Simulation summary

HSE06@PBE run on Mg4SeTe3 (space group P-4m2), -0.75% biaxial strain in the (100) plane finished: calculated bandgap energy = 2.97 eV
GW (G0W0@PBE) run on Al2PSb (space group R3m, #160), (0001) biaxial strain, ε = +0.5% finished: calculated bandgap energy = 1.11 eV
HSE06@PBE run on Tl3SbS3 (space group R3m), +0.75% uniaxial strain along [11-20] finished: calculated bandgap energy = 1.75 eV; vs observed: unstrained Tl3SbS3 (R3m): band gap 1.48 eV (direct)
HSE06@PBE run on AlBN2 (space group P3m1, #156), (0001) biaxial strain, ε = -2.4% finished: calculated bandgap energy = 5.17 eV